Compound  Space group  Case  Theory  Remark  Volume change [%]
GeSb2Se4  I-4m2, No. 119  at 1 gigapascals  PBEsol  -  -1.657
PbSrTi2O6  P4/mmm  at 20 GPa  r2SCAN  -  -8.333
HfN5Nb2Zr2  R3m, No. 160  at 16 gigapascals  r2SCAN  -  -4.896
CeGa2SbTi2  P4mm, No. 99  at 2 gigapascals  PBE  -  -2.990
CuSn2ZnO4  P4mm  at 8 GPa  r2SCAN+rVV10  -  -11.21
CCa2LaP  P4mm, No. 99  at 4 gigapascals  r2SCAN  doubtful: the cell's symmetry or starting geometry may have kept it from a lower structure  -11.45
C5Hf2Nb2Ti  I4mm, No. 107  at 8 gigapascals  PBEsol  -  -2.663
BiLa2O6Ru  R3, No. 146  at 5 gigapascals  PBE  doubtful: the cells may differ in a second way, such as a distortion that only some of them made, so their differences needn't come from the stated change  -6.278
O6PbSnTi2  P4/mmm, No. 123  at 6 gigapascals  PBEsol  -  -2.881
Bi2Te  P4/nmm, No. 129  at 1 gigapascals  PBE+D3(BJ)  -  -2.157
CrSi2  P6422  at 1.5 GPa  PBE  -  -0.749
GeC (germanium carbide)  P6_3/mmc, No. 194  at 2 gigapascals  r2SCAN+D3(BJ)  -  -5.731
GeSb2Te4 (GST124)  I-4m2, No. 119  at 1 gigapascals  PBE  -  -2.381
Al3NiRu  I4mm, No. 107  at 7.5 gigapascals  PBE  -  -4.191
C4Hf5Mo  P-3m1, No. 164  at 4 gigapascals  PBEsol  -  -2.398
ordered Hg0.5Cd0.5S0.5Te0.5  R3m, No. 160  at 1 gigapascals  PBEsol  -  -1.940